Task: estimate the GGA-PBE result for body-centered cubic Ta ((001) plane strained biaxially by +1%, remaining dimensions unchanged).
Answer: ab-plane ρ × λ 4.265 10⁻¹⁶ Ω m² and ρ × λ parallel to the c axis 4.170 10⁻¹⁶ Ω m²

Q: What does r²SCAN give for rhombohedral Y2C [R-3m, No. 166] (uniaxial strain ∥ [0001]: +3%)?
A: The ab-plane ρ × λ is 15.29 10⁻¹⁶ Ω m², the ρ × λ parallel to the c axis is 52.30 10⁻¹⁶ Ω m², the strain-induced change in total energy is 6.885 meV/atom and the uniaxial stress (tension positive) is 2.984 GPa.

Q: What does r²SCAN give for trigonal WMoGeSi [P3m1, No. 156]?
A: The ab-plane ρ × λ is 22.84 10⁻¹⁶ Ω m² and the ρ × λ parallel to the c axis is 13.86 10⁻¹⁶ Ω m².

Q: What does PBE+D3(BJ) give for Ag ((001) plane strained biaxially by -3%, remaining dimensions unchanged)?
A: The ab-plane ρ × λ is 8.159 10⁻¹⁶ Ω m², the ρ × λ parallel to the c axis is 8.092 10⁻¹⁶ Ω m², the strain-induced change in total energy is 24.84 meV/atom and the direction-averaged in-plane stress σ_ip (positive for tension) is -8.492 GPa.

Task: estimate the GGA-PBEsol result for Al ((001) in-plane biaxial strain of +0.75%).
Answer: ab-plane ρ × λ 4.924 10⁻¹⁶ Ω m² and ρ × λ parallel to the c axis 5.068 10⁻¹⁶ Ω m²

Task: estimate the r²SCAN result for tetragonal WMoGe2Si2 [P4/mmm, No. 123].
Answer: ab-plane ρ × λ 60.01 10⁻¹⁶ Ω m², ρ × λ parallel to the c axis 47.34 10⁻¹⁶ Ω m², ν_VRH 0.162, aggregate compressional wave velocity V_P 6.847 km/s, polycrystalline transverse sound velocity 4.347 km/s and Debye temperature from elastic constants 587.7 K

Q: What does r²SCAN give for bcc Rb ((001) in-plane biaxial strain of +0.8%)?
A: The ab-plane ρ × λ is 26.49 10⁻¹⁶ Ω m² and the ρ × λ parallel to the c axis is 26.63 10⁻¹⁶ Ω m².

Task: estimate the r²SCAN result for trigonal WSiC2 [P3m1, No. 156].
Answer: ab-plane ρ × λ 16.68 10⁻¹⁶ Ω m² and ρ × λ parallel to the c axis 19.29 10⁻¹⁶ Ω m²

Q: What does r²SCAN give for TiNbC [P3m1]?
A: The ab-plane ρ × λ is 8.270 10⁻¹⁶ Ω m² and the ρ × λ parallel to the c axis is 8.669 10⁻¹⁶ Ω m².

Q: What does GGA-PBEsol give for hcp Hf ((0001) in-plane biaxial strain of -2%)?
A: The ab-plane ρ × λ is 15.99 10⁻¹⁶ Ω m², the ρ × λ parallel to the c axis is 10.81 10⁻¹⁶ Ω m², the strain-induced change in total energy is 12.19 meV/atom and the direction-averaged in-plane stress σ_ip (positive for tension) is -4.519 GPa.

Q: What does r²SCAN give for cubic Li [Im-3m, No. 229] ((111) in-plane biaxial strain of -2.25%)?
A: The ab-plane ρ × λ is 9.398 10⁻¹⁶ Ω m², the ρ × λ parallel to the c axis is 9.549 10⁻¹⁶ Ω m², the strain-induced change in total energy is 1.644 meV/atom and the direction-averaged in-plane stress σ_ip (positive for tension) is -0.669 GPa.

Task: estimate the GGA-PBE result for alpha-Ti.
Answer: ab-plane ρ × λ 12.78 10⁻¹⁶ Ω m² and ρ × λ parallel to the c axis 10.11 10⁻¹⁶ Ω m²

Task: estimate the GGA-PBEsol result for trigonal HfWC2 [P-3m1, No. 164].
Answer: ab-plane ρ × λ 13.56 10⁻¹⁶ Ω m² and ρ × λ parallel to the c axis 11.39 10⁻¹⁶ Ω m²

Task: estimate the vdW-DF-cx result for Cu [Fm-3m] (-2.4% biaxial strain in the (001) plane).
Answer: ab-plane ρ × λ 6.545 10⁻¹⁶ Ω m², ρ × λ parallel to the c axis 6.355 10⁻¹⁶ Ω m², strain-induced change in total energy 5.957 meV/atom and direction-averaged in-plane stress σ_ip (positive for tension) -4.265 GPa

Task: estimate the GGA-PBEsol result for Ir (uniaxial strain ∥ [001]: +1.2%).
Answer: ab-plane ρ × λ 3.730 10⁻¹⁶ Ω m², ρ × λ parallel to the c axis 3.623 10⁻¹⁶ Ω m², strain-induced change in total energy 3.275 meV/atom and uniaxial stress (tension positive) 6.092 GPa

Task: estimate the r²SCAN result for tetragonal TaAl2 [I4/mmm, No. 139].
Answer: ab-plane ρ × λ 9.051 10⁻¹⁶ Ω m² and ρ × λ parallel to the c axis 7.565 10⁻¹⁶ Ω m²

Task: estimate the GGA-PBEsol result for hexagonal Os [P63/mmc, No. 194] ((0001) in-plane biaxial strain of -1.6%).
Answer: ab-plane ρ × λ 6.127 10⁻¹⁶ Ω m², ρ × λ parallel to the c axis 4.218 10⁻¹⁶ Ω m², strain-induced change in total energy 22.56 meV/atom and direction-averaged in-plane stress σ_ip (positive for tension) -16.96 GPa

Task: estimate the r²SCAN result for rhombohedral W3Nb2 [R-3m, No. 166].
Answer: ab-plane ρ × λ 9.529 10⁻¹⁶ Ω m², ρ × λ parallel to the c axis 11.13 10⁻¹⁶ Ω m², ν_VRH 0.327, aggregate compressional wave velocity V_P 5.150 km/s, polycrystalline transverse sound velocity 2.613 km/s and Debye temperature from elastic constants 341.5 K

Q: What does r²SCAN give for rock-salt NbC [Fm-3m] (+1.5% uniaxial strain along [001])?
A: The ab-plane ρ × λ is 7.163 10⁻¹⁶ Ω m², the ρ × λ parallel to the c axis is 7.302 10⁻¹⁶ Ω m², the strain-induced change in total energy is 4.528 meV/atom and the uniaxial stress (tension positive) is 8.583 GPa.

Q: What does r²SCAN give for rock salt TaC [Fm-3m, No. 225] (uniaxial strain ∥ [001]: +2.4%)?
A: The ab-plane ρ × λ is 7.015 10⁻¹⁶ Ω m², the ρ × λ parallel to the c axis is 7.314 10⁻¹⁶ Ω m², the strain-induced change in total energy is 11.67 meV/atom and the uniaxial stress (tension positive) is 14.25 GPa.

Q: What does r²SCAN give for NbSiC2 [P3m1]?
A: The ab-plane ρ × λ is 12.20 10⁻¹⁶ Ω m², the ρ × λ parallel to the c axis is 8.878 10⁻¹⁶ Ω m², the ν_VRH is 0.293, the aggregate compressional wave velocity V_P is 8.175 km/s, the polycrystalline transverse sound velocity is 4.423 km/s and the Debye temperature from elastic constants is 636.1 K.

Q: What does r²SCAN give for tetragonal TaSiC2 [P-4m2, No. 115]?
A: The ab-plane ρ × λ is 9.492 10⁻¹⁶ Ω m² and the ρ × λ parallel to the c axis is 15.05 10⁻¹⁶ Ω m².

Q: What does GGA-PBE give for hcp Y [P63/mmc, No. 194]?
A: The ab-plane ρ × λ is 14.91 10⁻¹⁶ Ω m² and the ρ × λ parallel to the c axis is 6.390 10⁻¹⁶ Ω m².

Q: What does GGA-PBEsol give for delta′-NbN [P63/mmc] (+2.4% biaxial strain in the (0001) plane)?
A: The ab-plane ρ × λ is 20.52 10⁻¹⁶ Ω m², the ρ × λ parallel to the c axis is 13.86 10⁻¹⁶ Ω m², the strain-induced change in total energy is 26.55 meV/atom and the direction-averaged in-plane stress σ_ip (positive for tension) is 16.14 GPa.

Task: estimate the r²SCAN result for tetragonal TaMo2 [I4/mmm, No. 139].
Answer: ab-plane ρ × λ 8.752 10⁻¹⁶ Ω m² and ρ × λ parallel to the c axis 10.67 10⁻¹⁶ Ω m²

Q: What does GGA-PBEsol give for cubic LaH2 ((001) plane strained biaxially by +3%, remaining dimensions unchanged)?
A: The ab-plane ρ × λ is 17.90 10⁻¹⁶ Ω m², the ρ × λ parallel to the c axis is 16.93 10⁻¹⁶ Ω m², the strain-induced change in total energy is 11.32 meV/atom and the direction-averaged in-plane stress σ_ip (positive for tension) is 3.933 GPa.

Task: estimate the r²SCAN result for trigonal NiAl2 [P-3m1, No. 164].
Answer: ab-plane ρ × λ 10.33 10⁻¹⁶ Ω m² and ρ × λ parallel to the c axis 8.886 10⁻¹⁶ Ω m²

Task: estimate the GGA-PBEsol result for rhombohedral VZrC2 [R-3m, No. 166].
Answer: ab-plane ρ × λ 13.06 10⁻¹⁶ Ω m² and ρ × λ parallel to the c axis 8.752 10⁻¹⁶ Ω m²

Task: estimate the r²SCAN result for gamma TiAl.
Answer: ab-plane ρ × λ 8.543 10⁻¹⁶ Ω m² and ρ × λ parallel to the c axis 10.63 10⁻¹⁶ Ω m²

Q: What does r²SCAN give for YTe [P-6m2]?
A: The ab-plane ρ × λ is 12.04 10⁻¹⁶ Ω m² and the ρ × λ parallel to the c axis is 15.53 10⁻¹⁶ Ω m².

Q: What does GGA-PBEsol give for MgB2 [P6/mmm] (on the lattice of YB2)?
A: The ab-plane ρ × λ is 9.815 10⁻¹⁶ Ω m² and the ρ × λ parallel to the c axis is 12.90 10⁻¹⁶ Ω m².

Task: estimate the r²SCAN result for L12 MgAg3 ((001) plane strained biaxially by -2.4%, remaining dimensions unchanged).
Answer: ab-plane ρ × λ 8.659 10⁻¹⁶ Ω m², ρ × λ parallel to the c axis 8.303 10⁻¹⁶ Ω m² and direction-averaged in-plane stress σ_ip (positive for tension) -5.124 GPa